Task: estimate the r2SCAN+rVV10 result for one CO2 molecule in SiO₂ (amorphous, ordinary density, from bond switching) (at the transition state in the bottleneck of one simulation cell, within a ring of 7 Si and 7 O, centered 2.42 Å from the nearest atom of the unperturbed glass, shortest contact C···O 2.55 Å) (remark: the glass is a bond-switching model).
Answer: harmonic vibrational frequency of the guest's 7th highest mode with the glass atoms frozen 180 1/cm and harmonic vibrational frequency of the guest's 8th highest mode with the glass atoms frozen 170 1/cm